Simulation summary

| crystal | method | remark | calculated E_Tauc [eV] | n (λ = 633 nm) |
|---|---|---|---|---|
| amorphous TaBaScSiOx (Ta:Ba:Sc:Si = 52:25:15:8) | r2SCAN with HSE06's shift | a learned potential made the glass | 5.10 | 1.976 |